DFT results

When NaAg2PS4 (I-42m) is calculated with PET-OMat-S (machine-learned potential), the second-order elastic constant C44 is 17.23 GPa, the Poisson's ratio from the Hill-averaged bulk and shear moduli is 0.331, the longitudinal acoustic velocity (polycrystalline average) is 4.167 km/s, the transverse elastic wave velocity in the polycrystal is 2.093 km/s and the elastic-constant Debye temperature T_D is 246.1 K.
When TaZr₂HfSe₈ (No. 10) (+2.4% strain along [100], no Poisson relaxation) is calculated with r2SCAN+D3(BJ), the mean nearest-neighbor separation is 2.649 Å, the shortest center-to-vertex distance in the Se coordination polyhedron is 2.622 Å and the first-shell Se bond distance (max.) is 2.728 Å.
When SnCdAsSb (No. 9) (+2% strain along [001], no Poisson relaxation) is calculated with DFT-PBEsol, the strain energy is 2.832 meV/atom and the uniaxial stress (tension positive) is 1.552 GPa.
We ran WC on HgZn₃Ca₃ (No. 44) and found that its volume per atom is 24 A^3/atom.
When Ba2Cu2Cd2Te5 (C2/m) is calculated with SevenNet-0 (machine-learned potential), the volume per atom is 33 A^3/atom.
We ran mTASK on AlIn₂BSb₄ (No. 38) and found that its reflectivity at 589 nm is 32.59 %, its refractive index at a wavelength of 589 nm is 3.521, its extinction coefficient κ (λ = 589 nm) is 0.674, its refractive index at a wavelength of 193 nm is 1.228 and its extinction coefficient κ (λ = 193 nm) is 2.488.
We ran DFT-r2SCAN on Nb₂SrSe₆ (No. 162) and found that its strong-absorption edge at α = 10 × 10⁴ cm⁻¹ is 0.997 eV, its reflectivity at 589 nm is 40.74 %, its refractive index at a wavelength of 589 nm is 3.079, its extinction coefficient κ (λ = 589 nm) is 2.036, its refractive index at a wavelength of 193 nm is 1.654 and its extinction coefficient κ (λ = 193 nm) is 1.365.
We ran DFT-HSE06 on Ta₂O₅ (No. 65) and found that its calculated energy band gap is 3.6 eV. In the lab, Ta2O5 (phase not stated) shows a band gap of 3.9 eV.
When RuV₅ (No. 123) is calculated with DFT-PBEsol, the second-order elastic constant C33 is 354.1 GPa, the second-order elastic constant C44 is 70.39 GPa, the Poisson's ratio from the Hill-averaged bulk and shear moduli is 0.337, the longitudinal acoustic velocity (polycrystalline average) is 6.640 km/s, the transverse elastic wave velocity in the polycrystal is 3.290 km/s and the elastic-constant Debye temperature T_D is 467.6 K.
When Bi₃Sn₂Au₆Sb (No. 38) is calculated with DFT-HSE06, the volume per atom is 24 A^3/atom.
We ran DFT-r2SCAN on In₅RhLu (No. 123) (in the ScRhIn₅ lattice) and found that its reflectivity at 589 nm is 58.91 %, its refractive index at a wavelength of 589 nm is 3.321, its extinction coefficient κ (λ = 589 nm) is 3.696, its refractive index at a wavelength of 193 nm is 1.236 and its extinction coefficient κ (λ = 193 nm) is 2.138.
When VTiMnO₄ (No. 8) (+1.6% biaxial strain parallel to (010)) is calculated with DFT-PBEsol, the spin polarisation in the vicinity of the Fermi level is -57.84 %, the maximum spin magnetic moment on a single atom is 4.176 μB, the strain energy is 4.814 meV/atom and the avg. in-plane stress (+ = tension) is 5.015 GPa.